First-principles data

MoW₂TaN₄ [P-3m1] (biaxial ε_∥ = -1.6%, (0001) plane) was studied in DFT-r2SCAN, where its mean atomic volume equals 10.0 Å3/atom.
Within MACE-MPA-0 (machine-learned potential), SnKCsCl₆ [I-4m2] is found to have a mean atomic volume of 32.3 Å3/atom.
NbVO₄ [P-4m2] was studied in DFT-PBEsol, where its mean atomic volume equals 9.8 Å3/atom.
Within DFT-PBEsol, V₇Ta₃Ge₆ [P-62m] (biaxial ε_∥ = +1.5%, (10-10) plane) is found to have a mean atomic volume of 14.7 Å3/atom.